Calculated properties

formula & space group & case & experiment & functional & remark & result \\
\hline
pseudowollastonite (CaO$_3$Si) & C2/c & $\mathrm{Si_{i}}$ & - & r2SCAN with HSE06 band edges & further charges may be stable & (4+/2+) charge transition level above the VBM 3.19 eV; (4+/2+) charge transition level below the CBM 3.35 eV; (2+/0) charge transition level above the VBM 4.60 eV; (2+/0) charge transition level below the CBM 1.94 eV \\
theta-Al$_2$O$_3$ & C2/m & $\mathrm{V_{Al}}$-$\mathrm{N_{O}}$ pair & - & DFT-HSE06 & N_O–v_Al(-3) may not be converged; N_O–v_Al can rearrange into a lower defect & (2−/3−) charge transition level above the VBM 3.47 eV; (2−/3−) charge transition level below the CBM 3.10 eV \\
CdHgMg$_2$Se$_4$ & I-42m & $\mathrm{V_{Se}}$ & - & DFT-HSE06 & further charges may be stable & (2+/0) charge transition level above the VBM 1.17 eV; (2+/0) charge transition level below the CBM 0.81 eV \\
Mg3TeO6 & R3 & interstitial H & - & DFT-HSE06 & - & (+/0) charge transition level above the VBM 4.12 eV; donor ionization energy (+/0) 0.91 eV; acceptor ionization energy (0/−) 4.14 eV; (0/−) charge transition level below the CBM 0.90 eV \\
insoluble anhydrite (CaO$_4$S) & - & $\mathrm{C_{O}}$, 8f site at (0, 0.2, 0.58) & - & DD-RSH-CAM & - & (2+/+) charge transition level above the VBM 3.61 eV; (2+/+) charge transition level below the CBM 7.22 eV; (+/0) charge transition level above the VBM 4.86 eV; donor ionization energy (+/0) 5.97 eV; acceptor ionization energy (0/−) 6.58 eV; (0/−) charge transition level below the CBM 4.25 eV \\
Au$_2$CaO$_4$ & I4$_1$/a & $\mathrm{Li_{Ca}}$ & - & r2SCAN with HSE06 band edges & further charges may be stable & acceptor ionization energy (0/−) 0.66 eV; (0/−) charge transition level below the CBM 2.69 eV \\
Al$_2$AsP & P-4m2 & $\mathrm{V_{P}}$ & - & r2SCAN with HSE06 band edges & further charges may be stable & (3+/+) charge transition level above the VBM 0.35 eV; (3+/+) charge transition level below the CBM 1.57 eV; (+/0) charge transition level above the VBM 1.51 eV; donor ionization energy (+/0) 0.41 eV; acceptor ionization energy (0/−) 1.61 eV; (0/−) charge transition level below the CBM 0.31 eV \\
15R-CSi & - & $\mathrm{As_{Si}}$, position 3a, x/a = 0, y/b = 0, z/c = 0.27 & CSi (4H, P63mc): defect level below the conduction band 127 meV (for As, donor, cubic site) & DFT-HSE06 & - & (+/0) charge transition level above the VBM 2.81 eV; donor ionization energy (+/0) 0.05 eV \\